Simulation summary

Compound	Space group	Case	Functional	Shift of the outer Rh atoms toward the vacuum, relative to the slab midplane [Å]
(103)-oriented HoRh2Si2 surface	I4/mmm, No. 139	Rh-terminated, with Si beneath	DFT (r2SCAN)	-0.21
HoRh	Pm-3m	(111) surface, ending in half a plane of Rh over Ho	DFT (r2SCAN)	-0.52